Germanium on the silicon site next to an oxygen monovacancy in alpha-quartz SiO2 (#154) (charge -1, spin 1/2, about C1 symmetry, nucleus: O with 2 Si at 1.60 to 1.64 Å, 3.71 Å from the atom with the most spin) was studied in r²SCAN on HSE06 geometries (remark: a lower, rearranged state exists; in a test radical the isotropic part was over 25% off the all-electron value), where its isotropic ¹⁷O hyperfine coupling a equals -69.7 MHz and its axial ¹⁷O hyperfine coupling b (A∥ = a + 2b) equals -9.95 MHz.